DFT results

crystal  symmetry  system  functional  DOS within ~0.2 eV of EF [states/eV per atom]  strain energy per atom [meV atom⁻¹]  σ (uniaxial, tension positive) [GPa]
Hf2ZrCN2  P3m1  +3% uniaxial strain along [11-20]  SCAN+rVV10  0.254  13.85  12.40